First-principles data

[PBE+U] Co2 Cr3 O14 Sr5 in P1, triclinic: largest spin moment on one atom = 3.110 μB
[PBEsol] ordered InAl₀.₅Ga₀.₅Te₃ in P1, triclinic: formation energy = -0.28 eV/atom
[PBE] Ba1 O3 Ti1 in Pm-3m, cubic, on the lattice of SrTiO3: lowest optical phonon at the zone centre (negative if imaginary) = -100.1 cm⁻¹, mean electronic relative permittivity = 6.672 [observed: unstrained Ba1 O3 Ti1 (P4mm): electronic permittivity = 5.8 (square of refractive index)]
[PBE] Ni2 P1 Pt6 Tm2 in Amm2, orthorhombic: volume = 16.7 Å³/atom
[PBE] C3 Mo2 Nb3 W1 in P3m1, trigonal: formation energy = -0.35 eV/atom
[PBEsol] Co1 Ni1 Pt1 Ru1 in Pmm2, orthorhombic (remark: doubtful): density of states within about 0.2 eV of the Fermi level = 1.251 states/eV per atom, mean Fermi velocity = 2.681 10⁵ m/s, spin polarisation near the Fermi level = -9.51 %, largest spin moment on one atom = 1.080 μB
[revPBE] Ge1 Mg1 O4 Sn2, atomically thin sheet (remark: doubtful): electron affinity = 1.92 eV
[PBEsol] hexagonal TaB₂, at 6 GPa: computed band gap = 0.00 eV [observed: TaB2 (P6/mmm) at ambient pressure: band gap = 0 eV (metallic, no gap)]
[PBEsol] Co3 O4 in Fd-3m, cubic (remark: not the ground state): density = 6.286 g/cm³, mean distance to the nearest neighbour = 1.901 Å, lattice constant a = 7.984 Å, mean distance from the Co site to its first shell of neighbours = 1.902 Å [observed: density = 6.11 g/cm³ (spinel, X-ray density), a = 8.084 Å (spinel)]
[HSEsol] C2 Si1 Ti1 in P6₃mc, hexagonal, at 5 GPa: computed smallest direct gap = 1.652 eV
[PBE] Si8 Ti3 W1 in Amm2, orthorhombic (remark: doubtful: it includes the strain energy of another functional's geometry): formation energy = -0.27 eV/atom
[MACE-MPA-0 (machine-learned potential)] Al4 Co1 Cu2 Pt1 in Cmmm, orthorhombic, +2% biaxial strain in the (100) plane (remark: doubtful: it relaxed to a cell whose proportions differ from the given one's by over 8%): volume = 13.1 Å³/atom
[PET-OMat-S+D3(BJ) (machine-learned potential)] Cu2GaAlTe4 in I-4: elastic constant C44 = 32.50 GPa, Poisson's ratio (Hill average) = 0.317, longitudinal speed of sound in a polycrystal = 3.931 km/s, transverse speed of sound in a polycrystal = 2.034 km/s, elastic Debye temperature = 226.3 K
[PBE] Cu3 Sb4 V2 in P6₃/mmc, hexagonal, -2.25% uniaxial strain along [1-100]: density of states within about 0.4 eV of the Fermi level = 0.463 states/eV per atom
[r2SCAN] Cu1 Te1 in F-43m, cubic (remark: without LO-TO splitting): highest zone-center phonon = 185 cm-1
[MS2] Cl2 Nb1 Sb2 Sc1 in P-6m2, hexagonal, on the lattice of ScNbAs2Cl2: density of states within about 0.2 eV of the Fermi level = 0.623 states/eV per atom
[rSCAN] ordered Hf₀.₅Ti₀.₅Te₃, atomically thin sheet: density of states within about 0.2 eV of the Fermi level = 0.321 states/eV per atom
[AM05] Ga1 In1 O4 Zn1 in R3m, rhombohedral, +2% uniaxial strain along [11-20]: volume = 12.0 Å³/atom
[PBE] La2BiAlO6 in C2/m: hole mass (harmonic mean over directions) = 2.022 m_e
[GFN1-xTB (tight binding)] zinc-blende BP, +0.75% biaxial strain in the (001) plane: energy relative to the unstrained cell = 1.411 meV/atom, mean in-plane stress, positive in tension = 2.490 GPa
[PBE] V2MnCoP2 in R3m: formation energy = -0.66 eV/atom
[PBEsol] GeZr4O10 in I4/mmm: computed smallest direct gap = 0.548 eV
[PBE] Ge2 Ni1 Si1 Sr2 in Fddd, orthorhombic: lattice constant a = 8.321 Å, lattice constant b = 14.42 Å, lattice constant c = 18.76 Å
[WC] In2GaSb2P in Imm2: volume = 29.3 Å³/atom